With r²SCAN, we obtain for the OsGa<sub>2</sub>(0 0 1) surface (#70) (6.5 Å film) a work function of 4.58 eV.